DFT results

Calculations on amorphous Co55B22Fe18Sc5 with r²SCAN (remark: a learned potential made the glass; this method failed its lab check) yield a lattice thermal conductivity at 300 K of 0.87 W/m-K.
With r²SCAN, we obtain for amorphous Co0.64Ta0.1B0.26 (remark: a learned potential made the glass; this method failed its lab check) a lattice thermal conductivity at 300 K of 0.67 W/m-K.
With r²SCAN, we obtain for amorphous Fe0.81Co0.05B0.14 (remark: a learned potential made the glass; this method failed its lab check) a lattice thermal conductivity at 300 K of 0.99 W/m-K.
With r²SCAN, we obtain for amorphous Co51Cr34B15 (remark: a learned potential made the glass; this method failed its lab check) a lattice thermal conductivity at 300 K of 0.89 W/m-K.